Computed values

[HSE06-D3(BJ)//r2SCAN+rVV10 with a ωB97M-V cluster correction] α-quartz SiO2(0001) with 9.7 geminal silanols per nm², etch step (*O)2SiF2 + MeOH(g) → (*O)SiF2(OCH3) + *OH (MeOH breaking the Si-O back bond), 1.44 nm² cell (remark: r2SCAN+rVV10 missed its lab check on barriers; a higher saddle may lie on the way): reaction barrier measured from the adsorbed initial state = 1.39 eV, TS energy relative to isolated reactants = 0.62 eV, reverse activation energy = 0.86 eV
[RPBE//r2SCAN+rVV10] hydrogen-passivated silicon (001) 2×1 surface at +1.5% strain parallel to the surface, reaction H* + H* → H2(g) (recombinative desorption) at neighbouring atoms of two dimers in one row (Si-H and Si-H), lateral cell area of 2.44 nm² (remark: r2SCAN+rVV10 missed its lab check on barriers): activation energy E_a = 2.13 eV, E_a,rev (from adsorbed products) = 0.03 eV, ΔE‡_overall, largest rise from any state to a subsequent one, desorption step included = 2.13 eV
[HSE06-D3(BJ)//r2SCAN+rVV10] otherwise clean Si(001)-2×1, with its top layer of Ge, reaction BH2* → BH* + H* (decomposition of an adsorbed fragment; the group's H moves to a surface Ge atom that is three or more bonds from its site, and its B atom bonds to a surface Ge atom that is bonded to its site) at the two atoms of one dimer (Ge-BH2 and Ge-H), 2.36 nm² cell (remark: r2SCAN+rVV10 missed its lab check on barriers; the surface rearranged as it relaxed): activation energy E_a = 1.76 eV, reverse activation energy = 1.19 eV
[r2SCAN+rVV10] otherwise clean Ge(001)-(2×1) surface, reaction C2H5* → H* + C2H4(g) (β-hydride elimination; the group's β H atom goes to a surface Ge atom that is two bonds from its site) at the two atoms of one dimer (Ge-C2H5 and Ge-H), lateral cell area of 2.56 nm² (remark: not checked against measurements): activation energy E_a = 1.81 eV, E_a,rev (from adsorbed products) = 0.53 eV, ΔE‡_overall, largest rise from any state to a subsequent one, desorption step included = 1.97 eV
[HSE06-D3(BJ)//r2SCAN+rVV10] otherwise H-covered 4H-SiC(0001) with bilayer steps, reaction SiH3CH3(g) → SiH2CH3* + H* (dissociative adsorption; SiH2CH3 goes to the C atom and H to the Si atom) at an atom of a step's edge and a top atom bonded to it (bare C and bare Si), 2.62 nm² cell (remark: r2SCAN+rVV10 missed its lab check on barriers): activation energy with respect to the adsorbed reactant = 0.20 eV, E_TS relative to separated reactants = -0.58 eV, reverse activation energy = 2.31 eV
[rev-vdW-DF2//r2SCAN+rVV10] NiAl(110) with 6.5 Cl per square nanometre adsorbed on its terrace, etch step *AlCl + *Cl → AlCl2(g) (the Al is an adatom, and takes Cl from the terrace), A = 0.92 nm² per surface cell (remark: not checked against measurements): energy barrier = 0.07 eV, reverse activation barrier relative to the adsorbed products = 0.26 eV
[r2SCAN+rVV10] amorphous Si3N4 with 4.3 NH2 and 4.3 NH per nm², reaction N-H* + MoO2Br2 → N-MoOBr2(OH)*, 1.16 nm² cell (remark: this method missed its lab check on barriers; a lower path may exist; its edge-sharing tetrahedra may be unusually reactive; one patch of a glass that a learned potential made; the slab has a lower form): energy barrier with respect to the adsorbed state = 0.88 eV, E_TS relative to the separated reactants = -0.64 eV
[r2SCAN+rVV10] bare Ru(0001) facet, reaction RuO4 → RuO3* + O* (dissociative adsorption), lateral cell area of 1.01 nm² (remark: this method missed its lab check on barriers; a lower path may exist; no saddle was found): activation energy relative to the initial point of the path = 0.00 eV
[r2SCAN+rVV10] aminated m-HfO2(001) with 3.8 bridging NH2 and 3.8 bridging OH per nm², etch step *Hf + *OH + HCl(g) → *Hf-Cl + H2O(g) (HCl turning OH into H2O), A = 1.06 nm² per surface cell (remark: not checked against measurements; the surface is metastable, as it has a lower form): reaction barrier with respect to the adsorbed reactant = 0.08 eV, transition state energy with respect to the separated reactants = -0.24 eV
[rev-vdW-DF2//r2SCAN+rVV10] unpassivated, adsorbate-free Ge(001) surface, 2×1, reaction P (adatom) + Ge (top layer) → P (top layer) + Ge (adatom) (an adatom's exchange into the top layer), lateral cell area of 2.56 nm² (remark: not checked against measurements): activation energy E_a = 0.47 eV, reverse activation energy = 0.72 eV
[optB88-vdW//r2SCAN+rVV10] amorphous WO3 surface bearing 4.1 OH groups per square nanometer, a model of the native oxide on W metal, reaction O-H* + Ru(C6H6)(chd) → O-Ru(C6H6)(chd·H)* (Ru(C6H6)(chd) = (benzene)(1,3-cyclohexadiene)ruthenium), slab cell with a surface area of 1.46 nm² (remark: r2SCAN+rVV10 missed its lab check on barriers; a lower path may exist; one patch of a glass that a learned potential made; the saddle may be that of another motion): energy barrier with respect to the adsorbed state = 0.40 eV, E_TS relative to the separated reactants = -0.75 eV
[RPBE//r2SCAN+rVV10] Mo(110), with half a layer of O in threefold hollows (2×1), reaction aniline → C6H6N* + H* (by C-H scission, with the H going to the surface's O), 1.12 nm² cell (remark: r2SCAN+rVV10 missed its lab check on barriers): energy barrier with respect to the adsorbed state = 1.36 eV, E_TS relative to the separated reactants = 1.44 eV
[optB88-vdW//r2SCAN+rVV10] clean TiN(100) surface, reaction SiMe3(NMe2) → C5H14NSi* + H* (by C-H scission, on the surface's metal atoms; SiMe3(NMe2) = (dimethylamino)trimethylsilane), slab cell with a surface area of 1.16 nm² (remark: r2SCAN+rVV10 missed its lab check on barriers): energy barrier with respect to the adsorbed state = 1.56 eV, E_TS relative to the separated reactants = 0.41 eV
[rev-vdW-DF2//r2SCAN+rVV10] W (110), bare, reaction Hf(NMe2)4 → C8H23HfN4* + H* (by C-H scission; Hf(NMe2)4 = tetrakis(dimethylamido)hafnium) at a full inhibitor layer of ethanol (bound by EtOH → C2H5O* + ½ H2; 6.7 per nm²), less one molecule per cell,, slab cell with a surface area of 1.48 nm² (remark: not checked against measurements; its electronic state is in doubt; the reference layer relaxed to a lower form): energy barrier with respect to the adsorbed state = 1.46 eV
[optB88-vdW//r2SCAN+rVV10] amorphous Al2O3 with 7.2 OH per nm², reaction O-H* + Si2H6 → O-SiH3* + SiH4, 1.11 nm² cell (remark: r2SCAN+rVV10 missed its lab check on barriers; includes a surface proton's move; one patch of a glass that a learned potential made; other bonds change too; the slab has a lower form): energy barrier with respect to the adsorbed state = 1.05 eV
[r2SCAN on r2SCAN+rVV10 geometries] borophosphosilicate glass with three B and two P to 14 Si (modelled as Si28B6P4O75), reaction B-O + NH3 → B-NH2 + H-O of one molecule with one B-O bond, at the bond with the lowest transition state found (remark: barely checked against measurements; the glass is a bond-switching model; probably about 0.2 eV too low, to judge by coupled cluster on molecules): E_a (from the molecule's lowest state next to the bond) = 1.00 eV